DFT results

Fe3Pd5 (Cmmm); r²SCAN; elastic constant (C44) 81.0 GPa; elastic constant (C55) 91.7 GPa; elastic constant (C66) 90.5 GPa
Nb2BeGe (P2_1/m, no. 11); r²SCAN; interband ε2 (0.5 eV) 52; interband ε2 (0.75 eV) 41; interband ε2 (1 eV) 36; interband ε2 (1.25 eV) 30; interband ε2 (1.5 eV) 25; interband ε2 (2 eV) 20
AgNbO3 (Pm-3m); r²SCAN; gap slope with pressure 7.8 meV/GPa; theoretical gap slope with log volume -1.66 eV; theoretical least direct gap slope with log volume -1.05 eV; hydrostatic bulk modulus 213 GPa
DyTmAg2Se4 (Cmm2, no. 35); r²SCAN; formation energy -1.43 eV/atom
Tl2CeNpO6 (Fm-3m, no. 225); r²SCAN; magnetic moment 0.00 μB/atom
CuCmOS (P4/nmm); r²SCAN; hole mass (in the ab plane) 0.98 m_e; hole mass (along c) 7.0 m_e
FeRh2Cu (P4/mmm, no. 123); r²SCAN; states at the Fermi level 0.73 per eV per atom
Pt2Ag3Au2 (C2/m, no. 12); r²SCAN; plasma frequency 5.37 eV; rms Fermi velocity 8.05 ×10⁵ m/s; resistivity times mean free path 14.6 ×10⁻¹⁶ Ω m²; lowest plasma frequency 4.95 eV; highest plasma frequency 6.11 eV; resistivity times mean free path along best axis 12.0 ×10⁻¹⁶ Ω m²
Ca3AuSn3Ge2 (P-62m); r²SCAN; interband ε2 (3 eV) 14; interband ε2 (5 eV) 6.3
Rb3Ce2YSe6 (C2/m, no. 12); r²SCAN+rVV10 shifted to the HSE06 gap; onset of direct absorption at 1 per μm 3.23 eV; theoretical onset above band gap 0.29 eV; onset of direct absorption at 10 per μm 5.11 eV; direct absorption at 589 nm 0.00 per μm; efficiency of an ideal solar cell 0.5 μm thick by direct absorption 1.5 %
CaIr4P3 (P4/mmm, no. 123); r²SCAN; unscreened plasma energy of free electrons 3.87 eV; least unscreened plasma energy over polarisations 3.42 eV; lowest plasmon 21.54 eV; sunlight absorbed by an opaque piece 49 %; daylight through a 10 nm film 22 %; width of hyperbolic range 0.00 eV
MnAg5Au6 (Immm); r²SCAN; sizes of spin moments (with spin-orbit coupling, Mn) 4.33 μB